First-principles data

We ran WC on zinc-blende beryllium telluride (-2.25% uniaxial strain along [110], other dimensions held) and found that its computed lowest direct band-gap energy E_dir is 3.517 eV. As measured, unstrained BeTe (zinc blende, F-43m) has a smallest direct gap of 4.1 eV (300 K, optical reflection).

When layered perovskite NaLaTiO4 is calculated with r2SCAN+D3(BJ), the computed lowest direct band-gap energy E_dir is 3.166 eV.